| formula | symmetry | functional | NN K–Br separation [angstrom] | NN K–I separation [angstrom] |
|---|---|---|---|---|
| Br₃IK₄ | Pm3̄m | r2SCAN+rVV10 | 3.34 | 3.34 |